DFT results

We ran ωB97M-V//ωB97X-D3(BJ) on the gas-phase dissociation MoO2Cl2(py)⁻ → MoO2Cl(py) + Cl⁻ (py: pyridine) (remark: not checked against measurements) and found that its dissociation energy at 0 K is 1.90 eV. When loss of neutral OH from RuCl(OH)⁻ to form RuCl⁻ in the gas phase is calculated with ωB97M-V//ωB97X-D3(BJ) (remark: not checked against measurements), the dissociation energy at 0 K is 4.50 eV. We ran ωB97M-V//ωB97X-D3(BJ) on the gas-phase dissociation HfCl4(thf)⁺ → HfCl4 + THF⁺ (thf: tetrahydrofuran) (remark: not checked against measurements) and found that its dissociation energy at 0 K is 0.57 eV. When the gas-phase dissociation WClBr⁺ → WCl⁺ + Br is calculated with ωB97M-V//ωB97X-D3(BJ) (remark: not checked against measurements), the dissociation energy at 0 K is 3.77 eV. We ran ωB97M-V//ωB97X-D3(BJ) on the gas-phase dissociation Ru(Me-amd)2(CO)2⁺ → Ru(Me-amd)(CO)2 + Me-amd⁺ (rearranged) (Me-amd: N,N'-dimethylacetamidinato) (remark: not checked against measurements) and found that its dissociation energy at 0 K is 4.51 eV. We ran ωB97M-V//ωB97X-D3(BJ) on the gas-phase dissociation InMeEt⁻ → InMe⁻ + C2H5 (remark: not checked against measurements) and found that its dissociation energy at 0 K is 2.04 eV. When the gas-phase dissociation MoOCl(OtBu)⁺ → MoCl(OtBu)⁺ + O is calculated with ωB97M-V//ωB97X-D3(BJ) (remark: not checked against measurements), the dissociation energy at 0 K is 5.80 eV. When the gas-phase dissociation AsH2Et⁺ → AsHEt + H⁺ is calculated with ωB97M-V//ωB97X-D3(BJ) (remark: not checked against measurements), the dissociation energy at 0 K is 7.75 eV.